DFT results

bare Si(100), with buckled dimers (p(2×2)) versus amorphous Si2N2O with 1.7 NH2, 3.4 OH and 3.4 NH per nm², initial uptake of GeCl4 with no inhibitor, p_precursor = 10 Pa
functional: transition-state theory on optB88-vdW//r2SCAN+rVV10 (no better than guessing on published processes)
remark: r2SCAN+rVV10 missed its lab check on sticking probabilities; first steps on ideal surfaces, not a film's selectivity; one patch of a glass that a learned potential made; the slab has a lower form; this approach missed its lab check on selectivity; uptake on bare Si may be too low
log10 of the ratio of the uptake rate on bare Si to that on Si2N2O at 400 °C: 4.0
log10 of the ratio of the uptake rate on bare Si to that on Si2N2O at 500 °C: 3.8
log10 of the ratio of the uptake rate on bare Si to that on Si2N2O at 600 °C: 3.5